At the DFT-PBEsol level, ordered PbSn2S2Te0.5Se0.5 in Cm, no. 8 (superlattice period 1 + 1) shows a volume of 27.5 Å³/atom.

According to DFT-PBEsol, Hf1 Mg1 Zr1 in P2/m, no. 10 (superlattice period 1 + 1) has a volume of 22.3 Å³/atom.